Computed values

AgHg(SeO4)2 (space group P-1, No. 2), kelvin: 600
functional: PBEsol+DMFT on the frontier bands at 600 K, paramagnetic
paramagnet's gap by DMFT on the frontier bands: 2.7 eV
paramagnet's lasting local moment along one axis by DMFT on the frontier bands: 1 μB
instantaneous local moment along one axis by DMFT on the frontier bands: 1 μB

Cs2Rb5CuF9 (space group C2/m)
functional: r²SCAN
density: 4.10 g/cm³
cohesive energy: 3.67 eV/atom

CsFeCdAs2 (space group P4/nmm, No. 129)
functional: r²SCAN
magnetic moment: 0.00 μB/atom

ramsdellite TiO2 (space group Pnma)
functional: HSE06
calculated band gap: 4.14 eV
experiment: TiO2 (anatase, I41/amd): band gap 3.18 eV

KIr4ZnP4 (space group I-4m2, No. 119)
functional: r²SCAN
density: 8.89 g/cm³
energy above competing phases: 138 meV/atom
cohesive energy: 4.96 eV/atom
states at Fermi level: 0.34 per eV per atom

LaRhSn (space group P-62m, No. 189)
functional: r²SCAN
magnetic moment: 0.00 μB/atom

CoFe2V3O8 (space group R-3m, No. 166)
functional: r²SCAN
remark: the magnetic order is undecided
largest atomic moment: 3.48 μB
size of the spin polarisation at Fermi level: 23 %

Rb6PtS2 (space group Immm)
functional: HSE06
calculated least direct gap: 2.79 eV

Li2SrCdP2 (space group Pmc21, No. 26)
functional: PBEsol
magnetic moment: 0.00 μB/atom

zinc selenite (space group R-3, No. 148)
functional: HSE06
calculated band gap: 4.84 eV

SmPd5Al (space group P4/mmm, No. 123)
functional: PBE
remark: 4f moments left out
magnetic moment: 0.00 μB/atom

Ag2CoBr4 (space group I-42m, No. 121)
functional: r2SCAN+U+rVV10
magnetic moment: 0.00 μB/atom

BaCaAsF (space group P4/nmm), start: HSE06
functional: derived from G0W0@HSE06
widening of HSE06's gap by G0W0: 0.80 eV

AlU3O6(OH)6 (space group R-3)
functional: r²SCAN
largest atomic moment: 0.86 μB
magnetisation: 0.00 T
lead of parallel spins over the best other order: -8 meV per magnetic atom

SrOs2O7 (space group Cmcm, No. 63)
functional: r²SCAN
density: 7.80 g/cm³
energy above competing phases: 145 meV/atom
cohesive energy: 5.23 eV/atom
states at Fermi level: 0.21 per eV per atom

LaPt3Be2 (space group P6/mmm, No. 191)
functional: r²SCAN
formation energy: -1.02 eV/atom

SeOBr2 (space group Cm)
functional: HSE06
calculated least direct gap: 3.17 eV

ordered Cs0.375Rb0.25Na0.375Br (space group Pmmm, No. 47)
functional: r2SCAN+rVV10
formation energy: -1.87 eV/atom

Cs2Pt3S4 (space group Fmmm, No. 69)
functional: r2SCAN+rVV10
density: 6.90 g/cm³
energy above competing phases: -18 meV/atom
cohesive energy: 4.46 eV/atom

NaTl2AlF6 (space group Fm-3m)
functional: r2SCAN+rVV10
formation energy: -3.02 eV/atom

Sc3Ni2CuGa3 (space group P-62m, No. 189), NSP calculation
functional: r²SCAN
formation energy: -0.63 eV/atom

BaY3H5 (space group P4/nmm, No. 129)
functional: r²SCAN
formation energy: -0.62 eV/atom

Pd3Ge (space group Pnma, No. 62)
functional: r²SCAN
volume: 15.2 Å³/atom

Ba3Mo2O5N2 (space group I4/mmm, No. 139)
functional: r²SCAN
density: 6.47 g/cm³
energy above competing phases: 56 meV/atom
cohesive energy: 5.60 eV/atom